Calculated properties

monoclinic HfO2 [P21/c], S on O's site, on the O site with 3 Hf neighbours at a mean 2.08 Å, net spin 0 μB at charge +8 and 1 μB at charge +7 by DD-r2SCAN (remark: it has rearranged away from the named sites; the same atoms are lower as another defect; one charge is never the lowest (negative U); an unsure charge correction; such values missed their lab check) → classical (Franck-Condon) emission energy for radiative electron capture at charge +8 2.06 eV
diamond cubic silicon, substitutional Re dopant, total magnetic moment 1 μB for q = 0 and 0 μB for q = -1 by HSE06 hybrid DFT (remark: such energies were too low in their lab check) → classical (Franck-Condon) emission energy for radiative electron capture at charge 0 0.61 eV, vertical photoionization energy for electron emission from charge state -1 0.72 eV, vertical PL energy, valence band hole captured by the defect at q = -1 0.42 eV, vertical photoionization energy for hole emission from charge state 0 0.53 eV